Computed values

We ran r²SCAN + Landauer transport on the asymmetric Σ9 [1-10] (111)//(-1-15) tilt boundary in face-centered cubic iridium (remark: this method missed its lab check) and found that its ASR (area-specific resistance) is 0.516 fΩ m², its mean electron reflection probability for incidence from the (111) grain is 48.4 %, its mean electron reflection probability for incidence from the (-1-15) grain is 52.2 % and its areal Landauer conductance is 0.9744 ×10¹⁵ S/m².

When an O vacancy close to the SiO2/GaN interface for the two polar orientations of GaN (amorphous SiO2 on GaN(0001) (Ga face), interface no. 1, 5.8 Å from the interface into the SiO2, site with 2 Si nearest neighbours) is calculated with TASK (remark: one site in one model; a metastable level in HSE06; includes a wider rearrangement of the stack; not converged with the cell's size; the same calculation in HSE06 missed its lab check), the (+2/+1) charge transition level above the VBM of GaN is 2.81 eV and the (+1/0) charge transition level above the VBM of GaN is 1.40 eV.

We ran rev-vdW-DF2//r²SCAN+rVV10 on RuO4 adsorbed on a full inhibitor layer of methanesulfonic acid (bound by MeSO3H + OH* → CH3SO3* + H2O; 3.4 per nm²), less one molecule per cell, on a-SiO2 (4.1 OH/nm²) (surface cell area 1.45 nm²) (remark: not checked against measurements; one patch of a glass that a learned potential made; the slab has a lower form) and found that its molecular adsorption energy (negative if bound) is -0.48 eV.

When the aqueous cleavage of the Si-O bond of Si(NHSiH3)2(OH)-OSiH3 (a cluster model of silicon oxynitride) by OH⁻ (3 further explicit waters, etchant at 1 mol/L, associative path) is calculated with ωB97M-V/C-PCM//B3LYP-D4 (remark: this method missed its lab check; the change with temperature is unreliable), the log10(k_Eyring/s⁻¹) per bond at 80 °C with 1 mol/L etchant is 6.1.

When a Ru_i center in sphalerite zinc telluride (dopant-favourable growth limit, μ_Ru − μ_Ru(elemental) = 0 eV) is calculated with r²SCAN+rVV10 with HSE06 band edges (remark: a lower state may be missing; not checked against measurements), the ΔH_f (E_F = E_VBM + E_g/2) is 2.93 eV.

We ran ωB97X-D3(BJ) on the ligand-exchange pathway from TaF5 + BCl3 to TaClF4 + BCl2F in the gas phase and found that its length of the new tantalum–chlorine bond in the first reaction product is 2.27 Å, its Mayer bond order of the new Ta-Cl bond in the first product is 1.19, its first product's Hirshfeld charge on tantalum is 0.93 e, its B-F distance (new bond, second product) is 1.32 Å, its B–F Mayer bond order in the second product (new bond) is 1.27 and its q_Hirshfeld(B) in product 2 is 0.25 e.

When the gas-phase reaction WCl5 + Si(O)(OSiH3)2 → W(OSiCl(OSiH3)2)Cl4 (second reactant: a molecular model of a silanone, which is an Si=O; surface modeled: silica) is calculated with ωB97X-D3(BJ), the d(W-Cl) for the reacting bond of reactant 1 is 2.30 Å, the W–Cl Mayer bond order in the first reactant (reacting bond) is 1.10 and the W partial charge in the first reactant (Hirshfeld scheme) is 0.51 e.

We ran optB86b-vdW on r²SCAN geometries on platinum diffusion via vacancies in tungsten disilicide (I4/mmm, tetragonal) (substitutional on the W site, paired with V_W) (remark: not checked against measurements; may not be converged with the cell's size) and found that its vacancy–solute binding energy, positive for attraction is 0.40 eV.

We ran r²SCAN-D4//ωB97X-D3(BJ) on the gas-phase dissociation TiCl2(OtBu) → TiCl2 + OtBu (remark: not checked against measurements) and found that its dissociation energy at 0 K is 4.74 eV.

When F_O in the TiN(001)–m-HfO2(010)–TiN(001) capacitor stack (interface 1, m-HfO2 side, 9.9 Å from the electrode's surface plane, site bonded to 3 Hf, 9.4×10¹³ /cm²) is calculated with LAK (remark: one site in one model), the formal charge state of the defect at the electrode's E_F is 1 e, the electrons donated by the defect to the electrode (Bader) is 0.44 and the Bader partial charge of F is -0.82 e.

When the H_i–C_B pair in hexagonal boron nitride (experimental lattice constants, q = 0, C_3v point group) is calculated with r²SCAN, the d(H–C) at the defect is 1.088 Å and the total spin moment m_spin is 0 μB.

We ran scalar-relativistic r²SCAN on an isolated Br⁰–Hg⁰ atom pair (lowest state identified, spin-unrestricted SCF) and found that its net number of unpaired electrons at 2.4 Å is 1.

When interstitial Pt in wurtzite GaN (P63mc) (net spin 0 μB at charge +4 and 1 μB at charge +3) is calculated with HSE06 (remark: one charge is never the lowest (negative U)), the mass-weighted structural difference ΔQ = (Σ m_i ΔR_i²)^½ between charge states +4 and +3 is 2.43 amu^½ Å and the largest atomic displacement between the +4 and +3 charge states is 0.22 Å.

We ran HSE06 on RhZn (Pm-3m) (remark: not checked against measurements) and found that its spin-summed Fermi surface area is 41.7 Å⁻², its average Fermi velocity is 9.64 ×10⁵ m/s and its Fermi-level DOS per atom is 0.370 states/(eV atom).

We ran PBE0-D3(BJ)//ωB97X-D3(BJ) on the gas-phase bond fission of NHBr2 yielding NBr2 + H (remark: not checked against measurements) and found that its dissociation energy at 0 K is 3.31 eV.

When the gas-phase dissociative electron attachment e⁻ + Si(OH)3(OMe) → Si(OH)3 + OCH3⁻ is calculated with PBE0-D3(BJ)//ωB97X-D3(BJ) (remark: not checked against measurements), the thermochemical threshold E_th(0 K) is 3.62 eV.

We ran DD-r²SCAN on Al on Zr's site in monoclinic ZrO2 (P21/c) (net spin 1 μB at charge 0 and 0 μB at charge -1) (remark: the same atoms are lower as another defect; such values missed their lab check) and found that its effective phonon energy ħΩ in charge state 0, along the 0/-1 configuration coordinate is 36 meV, its energy released on relaxing charge state -1 from the equilibrium geometry of charge state 0 to its own is 1.49 eV, its Huang–Rhys factor for lattice relaxation after the charge-state change 0 → -1, evaluated in charge state -1 is 35, its effective phonon energy ħΩ in charge state -1, along the 0/-1 configuration coordinate is 38 meV and its emission FWHM at 0 K for electron capture in charge state 0 is 0.59 eV.

We ran scalar-relativistic PBE0 on an isolated pair of neutral Cr and Kr atoms (lowest electronic state found, classical scattering by the repulsive part of the potential, by centre-of-mass energy) (remark: not checked against measurements) and found that its elastic momentum-transfer cross section Q_m at 100 eV is 4.05 Å², its elastic momentum-transfer cross section Q_m at 300 eV is 2.45 Å², its elastic momentum-transfer cross section Q_m at 1000 eV is 1.27 Å² and its elastic momentum-transfer cross section Q_m at 3000 eV is 0.626 Å².

We ran r²SCAN+rVV10 on the reaction O-H* + GaCl3 → O-GaCl2* + HCl at a full inhibitor layer of (dimethylamino)trimethylsilane (bound by SiMe3(NMe2) + H* → SiC3H9* + C2H7N; 2.7 per nm²) on amorphous Al2O3 with 7.2 OH per nm² (1.11 nm² cell) (remark: not checked against measurements; one patch of a glass that a learned potential made; the slab has a lower form) and found that its transition-state energy relative to the separated reactants is -0.13 eV, its E_a from the adsorbed state is 1.20 eV, its shift of the transition-state energy by the inhibitor, inhibited less uninhibited surface, each at its best site is 0.84 eV, its reaction energy from the separated reactants to the adsorbed products is -0.53 eV and its reaction energy between isolated reactants and isolated products is -0.19 eV.

When polar orthorhombic HfO2 (space group 29) with a cation-site Te fraction of 3.12% (unstressed, disorder represented by a single Hf31TeO64 quasirandom cell) is calculated with LDA, the mean static dielectric constant at fixed strain is 22.0, the static k value along the long a-axis at fixed strain is 20.2, the ε_22^S (static) is 24.3 and the κ along the polar axis c (static, fixed strain) is 21.4.

When hexagonal wurtzite Ga0.75Sc0.25N with compensating cation and N vacancies at sublattice site fractions of 2.08% and 2.08% respectively (zero stress, single Ga35Sc12N47 SQS, lowest-energy unconstrained switching path found, 48 f.u. reversed) is calculated with PBEsol (remark: not checked against measurements), the ferroelectric switching barrier is 82.8 meV per formula unit.

When H interstitial in amorphous Ga-Zn-O (Ga:Zn = 5:1) (N = 174 atoms, sample 6) is calculated with r²SCAN (remark: a learned potential made the glass; the activation energy is too high, to judge by measurements), the percolation barrier for migration, referenced to the deepest site, charge +1 is 1.87 eV.

When a Mo_Co center in cobalt monosilicide (P2_13, cubic) is calculated with r²SCAN, the defect relaxation volume (216-site supercell) is 10.6 Å3, the nearest defect atom–Si distance is 2.34 Å and the Bader charge of the Mo defect atom is -0.03 e.

We ran rev-vdW-DF2 on Ta(CH3C(CH2)(CH3)N) adsorbed on N-terminated ε-TaN(10-11) and found that its nearest surface N distance from adsorbate Ta is 1.98 Å, its shortest bond between an Ta atom of the adsorbate and an Ta atom of the surface is 2.76 Å, its nearest surface Ta distance from adsorbate C is 2.33 Å, its nearest surface Ta distance from adsorbate H is 2.16 Å, its nearest surface Ta distance from adsorbate N is 2.25 Å and its longest C–C bond in the adsorbed species is 1.57 Å.

We ran rev-vdW-DF2//r²SCAN+rVV10 on ZrCl4 on substrate-free graphene (undissociated, 0.77 molecules/nm²) (remark: not checked against measurements) and found that its electronic adsorption energy ΔE_ads, exothermic negative is -0.40 eV.

We ran HSE06 on r²SCAN geometries on an In atom (neighbours O at 2.10, 2.12, 2.19, 2.22 and 2.26 Å; H at 2.01 Å; nearest metal Zn at 3.03 Å; 2.01 Å from the defect) at interstitial H (charge 0; as H on metal; nearest metals In at 2.0 Å, In at 2.2 Å, Ga at 2.3 Å, In at 2.5 Å and In at 3.3 Å) in amorphous In-Ga-Zn oxide (In:Ga:Zn = 4:2:3) (remark: a learned potential made the glass; this form is never the stable one in HSE06) and found that its site-projected s spin magnetisation (PAW sphere) is 0.000 electrons, its spin-up minus spin-down p occupancy of the atom's PAW sphere is 0.016 electrons and its d-orbital spin population in the atom's PAW sphere is 0.016 electrons.

We ran r²SCAN+rVV10 on the etch step CHF3(g) → CHF2 (on 1 O) + F (on 1 Ga) (CHF3 breaking its C-F bond) on amorphous InGaZnO4 at zero adsorbate coverage (1.16 nm² supercell) (remark: not checked against measurements; one patch of a glass that a learned potential made) and found that its ΔE_ads before reaction (negative if bound) is -0.75 eV and its ΔE_rxn (separated reactants → product) is -1.98 eV.

When one Re atom on free-standing monolayer h-BN with a six-atom hole (one ring) is calculated with rev-vdW-DF2 on r²SCAN+rVV10 geometries (remark: the same calculation in r2SCAN+rVV10 missed its lab check), the most favorable site energy, adatom on the perfect sheet as reference is -6.16 eV.

We ran optB88-vdW//rev-vdW-DF2 on the SiH3N(CH3)2* fragmentation step giving N(CH3)2* + SiH3* on an Mo(321) slab (remark: not checked against measurements) and found that its ΔE_rxn (species adsorbed separately) is -1.08 eV.

We ran LAK on r²SCAN geometries on an O atom (neighbours Ga at 1.86 Å (which has 3 O), Ga at 2.08 Å (6 O), In at 2.16 Å (4 O), In at 2.32 Å (6 O); 3.22 Å from the defect) at an O vacancy holding one H (charge 0; as H on metal; the missing O was bonded to 1 In, 2 Ga and 1 Zn; nearest metals In at 1.8 Å, Ga at 2.0 Å, Zn at 2.2 Å, Ga at 2.5 Å and Ga at 3.5 Å) in non-crystalline In–Ga–Zn oxide with [In]:[Ga]:[Zn] = 3:2:1 (remark: a learned potential made the glass; it may ionize in a larger cell; this form is never the stable one in HSE06) and found that its site-projected s spin magnetisation (PAW sphere) is 0.006 electrons and its spin-up minus spin-down p occupancy of the atom's PAW sphere is 0.056 electrons.

When bis(ethylcyclopentadienyl)ruthenium adsorbed on a full inhibitor layer of 2,2,6,6-tetramethyl-3,5-heptanedione (enol) (bound by Hthd + NH2* → C11H19O2* + NH3; 1.7 per nm²), less one molecule per cell, on a-Si3N4 with 4.3 NH2/nm² and 4.3 NH/nm² (surface cell area 1.16 nm²) is calculated with optB88-vdW//r²SCAN+rVV10 (remark: not checked against measurements; crowded by its periodic images; one patch of a glass that a learned potential made; the reference layer relaxed to a lower form; the slab has a lower form), the molecular adsorption energy (negative if bound) is -1.35 eV.

We ran ωB97M-V/SMD//B3LYP-D4 with no outer waters on the reaction of [Cu(H2O)6]²⁺ with C3H3N2⁻ in water to give [Cu(C3H4N2)(OH)(H2O)3]⁺ and 2 H2O (ligand, in any protonation state: imidazole) (remark: this method missed its lab check; the method's mean absolute error on like measurements is 8.1 log units) and found that its log10 of the stability constant at 25 °C is 18.1 and its ΔG°_rxn(25 °C) is -103.5 kJ mol⁻¹.